When rhombohedral LiCa2Rh3 (R-3m) is calculated with r²SCAN, the Ca NQCC (absolute value) is 0.975 MHz, the frequency of the uppermost Ca NQR line is 0.209 MHz, the V_zz at the Rh nucleus is 6.17 ×10²¹ V/m² and the asymmetry parameter η of the Rh EFG tensor is 0.13.
When cubic CmHO (F-43m) is calculated with r²SCAN, the volume is 14 Å^3/atom.
When C10H10CoI (Cmcm) is calculated with HSE, the calculated E_gap is 2.8 eV.
We ran r²SCAN on CaVOSe2 (C2/m) and found that its O NQCC (absolute value) is 0.905 MHz and its frequency of the uppermost O NQR line is 0.272 MHz.